According to MS1, CaCo3SiGe3O12 in R-3 (remark: doubtful: it includes the strain energy of another functional's geometry) has a heat of formation of -1.81 eV per atom.